AlCuHg2Te4 (I-4) (temperature: 300) was studied in HSE06, where its lattice thermal conductivity along the c axis at 300 K (BTE, HSE06) equals 1.57 W m-1 K-1.

Within HSE06, AlAsSeZn (R3m) is found to have a net magnetization of 0.0 Bohr magnetons per atom.

Within HSE06, Bi6MoO12 (R-3) is found to have a calculated minimum direct band gap of 2.98 eV.

Within HSEsol, GeLi2O3 (Cmc21) is found to have a net magnetization of 0.0 Bohr magnetons per atom.